Computed values

MS0 gives Pt₅ZnAs [P4/mmm] a density of states within about 0.4 eV of the Fermi level of 0.446 states/eV per atom.
PBEsol gives the (010) surface of NbCoGe [Pnma] (3.7 Å film) a surface energy of 2.41 J/m2.
HSE06 gives the (0 1 0) surface of iridium monoboride (IrB) [Pnma] (film 7.7 angstroms in thickness) a work function of 5.08 eV.
r2SCAN+D3(BJ)+SOC gives AuCu₅(0 1 0) [Cmmm] (film 11.0 angstroms in thickness) (remark: doubtful) a density of states within about 0.2 eV of the Fermi level of 0.278 states/eV per atom.
r2SCAN predicts that a neutral vacant Zn site (Va_Zn) (site 5 of 6) in MgZn₆Te₇ [R3m] (supercell of 42 atoms) (remark: doubtful) has a theoretical widest gap near the Fermi level of 1.467 eV.
GFN1-xTB (tight binding) gives a F-for-S substitution (F_S) in niobium(II) sulfide (NbS) [P3m1] (1 out of 18) (remark: doubtful: it relaxed to a cell whose proportions differ from the given one's by over 8%) a density of states within about 0.4 eV of the Fermi level of 1.577 states/eV per atom.
HSE06 predicts that Pd₄Ni₄Pt [I4/mmm] has a density of states within about 0.4 eV of the Fermi level of 0.445 states/eV per atom, a spin polarisation near the Fermi level of -49.69 %, a largest spin moment on one atom of 1.217 μB and an energy of mixing from Pd4Ni5 and Pd4Pt5 in the I4/mmm structure of -38.62 meV/atom.
r2SCAN gives a Mo-for-vanadium substitution (Mo_V) in TiV₂Co₉ [P4/mmm] (1 out of 8) a density of states within about 0.4 eV of the Fermi level of 0.870 states/eV per atom.
MS-PBEl gives Co₂FeSi [Pm-3m] a theoretical band gap of 0.00 eV.
TASK gives ScHf₂Pt₉ [P4/mmm] (remark: doubtful) a density of states within about 0.4 eV of the Fermi level of 0.337 states/eV per atom.
SOGGA gives Au₄Cu(1 0 1) [I4/mmm] (film 8.5 angstroms in thickness) a density of states within about 0.2 eV of the Fermi level of 0.321 states/eV per atom.
HSE06 predicts that the (11-20) surface of Y2PTe [P63/mmc] (6.1 Å film) has a density of states within about 0.2 eV of the Fermi level of 0.413 states/eV per atom.